Computed values

Calculations on a shorted capacitor of polar (Pca21) Hf0.5Zr0.5O2 (001) between Ti-ended TiN(111) electrodes (8 cation planes thick, ordered alloy, rock-salt TiN strained to fit the film, abrupt single-domain model, polarization counted from cubic fluorite, with Zr in place of all the outermost cations at its top interface, polarized away from the top interface) with LDA on r2SCAN+rVV10 geometries (remark: the same calculation in HSE06 missed its lab check; the film became distorted at an interface) yield an electron Schottky barrier height with polarization pointing away from the interface of 0.81 eV, an n-type Schottky barrier with polarisation pointing towards the interface of 0.29 eV, a Schottky barrier for holes ΦBp (P away from the contact) of 3.14 eV and a hole Schottky barrier height with polarization pointing toward the interface of 3.67 eV.